[r2SCAN+rVV10] ZrBr4 (space group Pca21): ρ_calc = 4.26 g/cm³, energy above the convex hull of competing phases = -175 meV atom⁻¹, cohesive energy = 3.96 eV per atom; vs experiment: ZrBr4 (Pa-3): cohesive energy = 3.75 eV per atom (heats of formation); ZrBr4 (cubic, Pa-3): density = 3.98 g/cm³ (298 K)
[GGA-PBE] YCo2B2(001) surface (space group I4/mmm), alternative slab cut, spin polarization off: specific surface energy = 1.99 J m-2
[r2SCAN+rVV10] NaYTiO4 (space group P4/nmm): atomic volume = 12.7 Å³/atom
[r2SCAN+rVV10] Y3ScH (space group Pm-3m), (110) surface: E_vac − EF = 3.13 eV
[HSE (33% exact exchange) defect energies in mass action] sodium-doped SnS with a dopant concentration of 10^19.2 cm⁻³, grown at 670 °C and anion share 1: log10 of the p-type carrier density in 1/cm³ = 19.73, log10 of the number of compensating elementary charges per cm³ = 15.49, log10 of the solid solubility limit in atoms/cm³ = 20.17, chemical potential excess over saturation = -0.289 eV
[PBE] NbN on nitride planes Al·Al·Al·Al·Ga·Al·Al·Ga·Al·Al·Ga·Al on GaN at −0.3% strain, In in channel plane 2 (remark: planes in order from the GaN): sheet density = 18.1 10¹²/cm², mean barrier height ⟨ΦB⟩ = 1.40 eV, smallest buckling of any nitride plane = 0.57 Å, depth of the two-dimensional electron gas = 3.83 Å, subband spacing = 0.843 eV
[r²SCAN] MgNi2GaGe(01-11) surface (space group P3m1), treated as non-magnetic: specific surface energy = 1.31 J m-2
[band alignment in G0W0 (on r2SCAN's bands)] TlOCl(0001) surface (space group R-3m): E_vac − E_VBM at the G0W0 level = 8.97 eV, electron affinity from one-shot GW = 7.09 eV
[r2SCAN+rVV10] AgSnF7 (space group P-1): E_form = -1.97 eV per atom
[r²SCAN] ordered Cs0.5Na0.5Pd2As2 (space group Pmc21): atomic volume = 23.5 Å³/atom
[GGA-PBE] BaHfSe3(10-10) surface (space group P63/mmc): specific surface energy = 0.16 J m-2
[r2SCAN] tantalum-doped WS2 with a dopant concentration of 10^20.4 cm⁻³, grown at 950 °C and anion share 0.3: log10 of the p-type carrier density in 1/cm³ = 20.40, chemical potential excess over saturation = -0.214 eV